We ran DFT-r2SCAN on Heusler Pd2ZrAl [Fm-3m] and found that its density is 8.30 g/cc, its energy above the convex hull of competing phases is 27 meV/atom, its atomisation energy per atom is 5.20 eV per atom and its N(E_F) is 0.64 per eV per atom.

When orthorhombic AlTaO4 [No. 60] is calculated with DFT-r2SCAN, the largest principal value of the lattice thermal conductivity tensor at 300 K calculated with the r²SCAN functional is 14.09 W/(m K).

We ran the bands' velocities (r²SCAN, with PBEsol's spin-orbit correction) on rhombohedral ordered K0.75Li0.25Au2 [No. 160] and found that its Drude plasma frequency calculated with r2SCAN is 4.53 eV.

When orthorhombic RuSi2 [No. 64] is calculated with an optimally tuned hybrid (PBE-based), the tuned short-range exact-exchange mixing parameter is 6.3 % and the Wannier function spread (tuning orbital) is 1.98 Å².

When SrP3 [C2/m] is calculated with r²SCAN's bands fitted to HSE06's (with spin-orbit coupling), the bandgap of the input band structure (HSE06 with SOC) is 0.96 eV.

We ran DFT-HSE06 on orthorhombic Bi3InO7 [No. 20] and found that its calculated minimum vertical gap between the valence and conduction bands is 0.53 eV.

We ran DFT-r2SCAN on monoclinic GeSi2O6 [No. 5] (temperature: 300) and found that its κ_ph ∥ c (300 K, BTE, r2SCAN) is 9.75 W/(m K).

We ran AMSET without the carriers' screening of phonons (r²SCAN's bands fitted to HSE06's, with spin-orbit coupling) on cubic Na3SbSe4 [I-43m] and found that its ratio of POP to total scattering rate for electrons in the pristine crystal at T = 600 K is 87 %, its n-type power factor anisotropy at 600 K (AMSET, best-axis peak over worst-axis value at the same doping) is 1.0, its n-type PF_max at 600 K (AMSET, best axis) is 1.4 μW/(cm K²), its electron conductivity σ_n at 600 K (10¹⁹ electrons/cm³, AMSET) is 9 S/cm and its electron mobility at n = 10¹⁹ cm⁻³ and 600 K (AMSET) is 6 cm²/Vs.

When orthorhombic Ba2YInTe5 [No. 36] is calculated with DFT-r2SCAN, the magnetic moment per atom is 0.00 μ_B/atom.

We ran DFT-HSE06 on YCoO3 [Pnma] (remark: with a line 82% as strong at 196 cm⁻¹) and found that its frequency of the highest-intensity Raman-active mode at the HSE06 level is 227 cm-1.

When orthorhombic FeO [No. 71] is calculated with PBEsol+DMFT at 600 K with no U on the anions, the DMFT absorption onset (α = 5 μm⁻¹) in the insulating state is 3.3 eV, the absorption coefficient at a wavelength of 633 nm from dynamical mean-field theory is 0.2 per μm, the DMFT-calculated reflectivity R at λ = 633 nm is 13 %, the paramagnetic band gap in the DMFT optical calculation is 1.0 eV and the share of incident solar energy absorbed by a 200 nm thin film in DMFT is 8.7 %.

We ran r²SCAN+rVV10 on monoclinic Zn3TeSe2 [No. 9] and found that its magnetic moment per atom is 0.00 μ_B/atom.

When orthorhombic CaMgGeO4 [No. 62] (temperature: 300, mass of: Mg, mass: 40.1) is calculated with Boltzmann equation in r²SCAN, with Mg's mass set to 40.1, the r2SCAN Boltzmann-transport lattice thermal conductivity κ_lat at 300 K, averaged over x, y and z, with the mass of one element artificially changed is 6.62 W/(m K), the r2SCAN Boltzmann-transport lattice thermal conductivity κ_l along the best-conducting direction at 300 K after mass substitution on one element is 8.00 W/(m K), the lowest directional κ_L at 300 K (r2SCAN, phonon BTE, mass of one element altered) is 4.79 W/(m K), the ratio of maximum to minimum directional lattice thermal conductivity at 300 K from the Boltzmann transport equation with r2SCAN and an altered atomic mass for one element is 1.67, the direction-averaged κ_L at 300 K without isotope scattering (r2SCAN phonon BTE, modified atomic mass for one element) is 6.74 W/(m K) and the mean fractional linewidth ⟨Γ/ω⟩ at T = 300 K from the phonon BTE (r2SCAN, one element assigned a different mass) is 1.83 %.

When the orthorhombic Ho2Mg3Ni2(1 0 1) surface [No. 65] (spin-paired calculation) is calculated with DFT-r2SCAN, the surface energy σ is 1.04 J/m^2.

We ran DFT-HSE06 on CuGaSeS [I212121] and found that its formation energy is -0.68 eV per atom.

When trigonal YCrTeO6 [No. 163] is calculated with r²SCAN+U, the density is 5.48 g/cc and the energy above the convex hull of competing phases is -15 meV/atom.

When monoclinic NdSiSe3 [No. 14] is calculated with r²SCAN+rVV10, the cell volume per atom is 25.2 A^3/atom.

When orthorhombic Nb5InC2 [No. 71] is calculated with DFT-r2SCAN, the magnetic moment per atom is 0.00 μ_B/atom.

We ran r²SCAN+U on Ba2SrY2Cu2PtO10 [C2/m] (remark: without scattering by spins) and found that its κ_L along a at 300 K (BTE, r2SCAN+U) is 3.70 W/(m K), its κ_lat,b (300 K, BTE, r²SCAN+U) is 4.47 W/(m K), its κ_L along c at 300 K (r2SCAN+U, phonon BTE) is 3.79 W/(m K), its r2SCAN+U Boltzmann-transport lattice thermal conductivity κ_l along the highest-κ direction at 300 K is 4.47 W/(m K) and its κ_l,avg (300 K, isotopically pure, BTE, r²SCAN+U) is 3.89 W/(m K).

We ran r²SCANh on calcium ferrite-type SrIn2O4 and found that its formation energy is -2.24 eV per atom.

When La3NiGa10 [Immm] is calculated with r²SCAN+rVV10, the density is 6.90 g/cc, the energy above the convex hull of competing phases is -3 meV/atom, the atomisation energy per atom is 4.09 eV per atom and the N(E_F) is 0.29 per eV per atom.

When BaSrZr2O6 [Cmmm] is calculated with G0W0 from r²SCAN (with r²SCAN's spin-orbit coupling added), the calculated E_g^dir (G0W0+SOC) is 5.51 eV and the calculated difference between the direct and fundamental band gaps (G0W0+SOC) is 0.28 eV.

We ran DFT-HSE06 on tetragonal Ga2SiTe [No. 122] and found that its calculated minimum vertical gap between the valence and conduction bands is 1.56 eV and its calculated SOC-corrected band gap is 1.29 eV.

When the tetragonal ThNCl(0 0 1) surface [No. 129] is calculated with DFT-r2SCAN, the ionization potential (IP) is 6.06 eV.

We ran optB88-vdW on trigonal AlSiTe3 [No. 162] and found that its density is 4.89 g/cc and its energy above the convex hull of competing phases is -17 meV/atom.

We ran DFT-r2SCAN on tetragonal KSrNb2O6 [No. 123] and found that its elastic shear modulus is 111 GPa and its Young's modulus is 279 GPa.

When Ni34Tc3O40 [I4/mmm] is calculated with r²SCAN+U, the cell volume per atom is 9.6 A^3/atom.

When Mn2Pd7Sn3 [I4/mmm] is calculated with DFT-r2SCAN, the K_0 is 148 GPa.

When tetragonal Nd2NiO4 [No. 138] is calculated with DFT-r2SCAN (remark: 4f moments left out), the magnetic moment per atom is 0.00 μ_B/atom.

We ran DD-r²SCANH with spin-orbit coupling on cubic Cu4TiTe4 [No. 215] and found that its calculated energy band gap is 1.51 eV.

We ran DFT-PBEsol on monoclinic Sc6As5Te [No. 12] and found that its elastic shear modulus is 57 GPa and its Young's modulus is 141 GPa.

When Al2SiTe [Pna21] is calculated with r²SCAN+rVV10, the K_0 is 59 GPa.